With GGA-PBEsol, we obtain for Cl-for-W substitution at the (112)[1-10] symmetric tilt grain boundary in WSi2 with the C11b structure (one solute per 0.82 nm² of boundary area) (remark: not checked against measurements; the solute relaxes over 1 Å off that site) a min E_seg vs. substitutional solute in bulk WSi2 (E_seg < 0: segregation favored) of -1.77 eV. Calculations on Si-site W at the commensurate tetragonal WSi2(110)/TiN(111) heterointerface, N-terminated on the TiN side (antisite at an Si site, 1.4 Å from the interface plane, 0.71 nm² of interface per antisite, matching 4:9 surface unit cells, rotated 0.2°, TiN at 1.2% and 0.4% strain) with r²SCAN (remark: not checked against measurements; an idealized interface, with no sites tried inside the TiN) yield a segregation energy relative to a substitutional site in bulk WSi2 (negative = favorable segregation) of -2.66 eV. With r²SCAN, we obtain for W substituting for Si at the coincidence interface of tetragonal WSi2(110) with Si-terminated 3C-SiC(111) (substituting for Si 0.7 Å from the interface plane, one antisite atom per 0.71 nm², matched at 4:9 surface cells, rotated by 0.2°, SiC strained by -1.7% and -2.5%) (remark: not checked against measurements; an idealized interface, with no sites tried inside the SiC) a segregation energy relative to a substitutional site in bulk WSi2 (negative = favorable segregation) of -3.47 eV. Calculations on Cl substituting for Si at the tetragonal WSi2(110)/Ta-terminated WC-type TaN(0001) coincidence interface (most open Si site, solute density 1/0.71 nm⁻², coincidence cell 4:9, twist 0.2°, ε(TaN) = 3.1%, 2.3%) with r²SCAN (remark: not checked against measurements; an idealized interface, with no sites tried inside the TaN) yield a segregation energy relative to a substitutional site in bulk WSi2 (negative = favorable segregation) of -0.87 eV.